First-principles data

Crystal	Symmetry	Functional	Result
chalcopyrite MgSnAs2	-	r²SCAN+rVV10	mean atoms-in-molecules (AIM) charge on Mg 1.59 e; mean atoms-in-molecules (AIM) charge on Sn 0.85 e; mean atoms-in-molecules (AIM) charge on As -1.22 e
Cs2PdCl4	P4/mmm	r²SCAN+rVV10	mean atoms-in-molecules (AIM) charge on Cs 0.87 e; mean atoms-in-molecules (AIM) charge on Pd 0.64 e; mean atoms-in-molecules (AIM) charge on Cl -0.59 e
LiCr3Cl8	R-3m	r²SCAN+U+rVV10	mean atoms-in-molecules (AIM) charge on Li 0.91 e; mean atoms-in-molecules (AIM) charge on Cr 1.49 e; mean atoms-in-molecules (AIM) charge on Cl -0.67 e
V8Pt	I4/mmm	r²SCAN	mean atoms-in-molecules (AIM) charge on V 0.23 e; mean atoms-in-molecules (AIM) charge on Pt -1.83 e